Computed values

- B-decorated Σ3(111)/[1-10] coherent twin GB in fcc-Rh, interstitial dopant, areal concentration 5.33×10¹⁸ m⁻²: r²SCAN (remark: the solute's site lies off the boundary plane) shortest B-Rh distance 2.04 Å, Bader charge of the B solute 0.30 e, expansion normal to the boundary, relative to the clean one 0.30 Å